{"formula": "Li₈(NO₃)₆(O₂)", "sg": "C2/c", "xc": "DFT-HSE06", "computed minimum direct band gap [eV]": 3.33}